DFT results

Compound & Symmetry & measured & Method & B$_0$ [GPa] \\
\hline
Cu & Fm-3m & bulk modulus = 140 GPa (293 K, soft) & optB86b-vdW & 151 \\